Simulation summary

OH-terminated amorphous SiO2 (4.1 OH nm⁻²), reaction O-H* + SiH(NMe2)3 → O-Si(NMe2)3* + H2 (SiH(NMe2)3 = tris(dimethylamino)silane), 1.45 nm² surface unit cell; r²SCAN+rVV10 (remark: one patch of a glass that a learned potential made; the slab has a lower form); net Bader charge of the reacting Si atom at the TS 3.06 e
a-Si3N4 surface bearing 4.3 NH2 groups and 4.3 NH groups per nm², reaction C6H4N3* + H2 → benzotriazole + H* at a full inhibitor layer of benzotriazole (bound by benzotriazole + NH2* → C6H4N3* + NH3; 3.4 per nm²), 1.16 nm² surface unit cell; r²SCAN+rVV10 (remark: one patch of a glass that a learned potential made; the slab has a lower form); net Bader charge of the reacting Si atom at the TS 3.11 e
bare GaN(10-10) surface, reaction Si (adatom) + Ga (top layer) → Si (top layer) + Ga (adatom) (an adatom's exchange into the top layer), surface cell area 1.32 nm²; r²SCAN+rVV10; net Bader charge of the reacting Si atom at the saddle point 1.31 e; net Bader charge of the reacting Ga atom at the saddle point 0.80 e
bare Ru(0001) surface, reaction SiMe2Cl2 → SiC2H6* + Cl* + Cl* (SiMe2Cl2 = dichlorodimethylsilane), 1.01 nm² surface unit cell; r²SCAN+rVV10; net Bader charge of the reacting Si atom at the TS 2.75 e